1. ordered Hf0.5Zr0.5O2 in P21, Ga substituting for Zr, an ordered alloy: r2SCAN with HSE06 band edges (remark: a further charge may be stable; this method missed its lab check) q_max (stable charge states) 1 e, minimum stable charge q_min -1 e
2. H2O2* → 2 OH* on Mo(110): harmonic transition-state theory on r2SCAN+rVV10//rev-vdW-DF2 (remark: the same calculation in rev-vdW-DF2 missed its lab check on barriers; no saddle, as the path falls straight to the products; a reactant or product has no intact minimum) log10 of the site-normalized backward rate constant in s⁻¹ at unit coverages, 300 °C -27.3
3. α-cristobalite SiO2(101) with 4.9 single silanols per nm², Hf atom (in a molecule with no bond to the surface; bonded to O and 11 C) of intact adsorbed Hf(MeCp)2Me(OMe), coverage 0.61 per nm²: HSE06 ΔSCF on r2SCAN+rVV10 geometries (remark: not checked against measurements; less sure for a transition metal in a compound) core-level Hf 4f7/2 binding-energy shift (relative to Hf bonded to O and 11 C in gaseous Hf(MeCp)2Me(OMe)) 0.34 eV
4. monolayer h-BN, etch step ClF3(g) → ClF2 (near the surface, with no covalent bond to it) + F (on 1 B), where the ClF2 is held as an anion (ClF3 breaking its Cl-F bond), 1.35 nm² cell: HSE06-D3(BJ)//r2SCAN+rVV10 (remark: not checked against measurements; a spin crossing wasn't calculated; its electronic state is in doubt) activation energy of the reverse reaction 0.28 eV
5. Co interstitial in carbon-doped oxide (SiCOH) with CH3:Si = 2:3, charge 0, mean over cells' lowest sites: r²SCAN (remark: not checked against measurements; the glass is a bond-switching model) formation energy with μ_Co = E(bulk Co) 3.39 eV, E_sol vs. isolated Co atom -1.23 eV
6. the gas-phase dissociative electron attachment e⁻ + GeH2Me → GeH2⁻ + CH3: r2SCAN-D4//ωB97X-D3(BJ) (remark: not checked against measurements) thermochemical threshold E_th(0 K) 0.89 eV
7. interstitial H near the interface of HfO2/SiO2 on Si0.75Ge0.25(001) strained to Si, 0.5 Å into the Si0.75Ge0.25 from interface 4, the lower (001) face of Si0.75Ge0.25 against SiO2, bonded to 1 Si at charge +1, bonded to 1 Si at charge -1: HSE (remark: one site in one model; a metastable level; this method missed its lab check; includes rebonding) ΔQ = (Σ m_i ΔR_i²)^½ between charge states 0 and -1 7.6 amu^½ Å
8. C49 hafnium disilicide in Cmcm, (011) top surface, current along [100], single crystal with fully diffuse surfaces: r2SCAN + a Boltzmann size-effect model (remark: not checked against measurements; its bulk resistivity comes from a calculation that missed its lab check) 295 K resistivity of a square nanowire, 5 nm × 5 nm cross-section 53.6 μΩ-cm, 295 K resistivity of a square nanowire, 10 nm × 10 nm cross-section 33.8 μΩ-cm, 295 K resistivity of a square nanowire, 20 nm × 20 nm cross-section 23.6 μΩ-cm
9. complex formed by MoCl5 and SiH3N(CH3)2 in the gas phase before they exchange ligands to produce Mo(N(CH3)2)Cl4 and SiH3Cl, doublet: PBE0-D3(BJ)//ωB97X-D3(BJ) (remark: not checked against measurements) H − H(separated reactants) at 298 K -68.6 kJ mol⁻¹
10. gaseous AlCl2(NHEt): PBE0-D3(BJ) molecular dipole moment 2.43 D, HOMO energy level -7.31 eV, theoretical HOMO–LUMO gap 6.42 eV, zero-point correction 227.0 kJ mol⁻¹, molar entropy under standard conditions of pressure, 298 K 392 J/(mol K), calculated harmonic wavenumber of the strongest IR absorption band 612 cm^-1
11. extra zinc atom in compacted amorphous SiO2, charge +1, Fermi level at mid-gap, mean over cells' lowest sites: r2SCAN+rVV10 on r2SCAN geometries (remark: not checked against measurements; the glass is a bond-switching model) formation energy with μ_Zn = E(bulk Zn) 2.01 eV, E_sol vs. isolated Zn atom 0.33 eV
12. Al2O3 (amorphous, 7.2 surface OH per nm²), C atom (bonded to 3 H and Si; one of 3 alike) of intact adsorbed SiMe3(NMe2), coverage 0.90 per nm²: r2SCAN+rVV10 (remark: one small patch, and a learned potential made the glass; the surface is metastable, as it has a lower form) d_C-H 1.09 Å, d_C-Si 1.86 Å, Δz above the uppermost heavy atom of the adsorbate-free surface 1.9 Å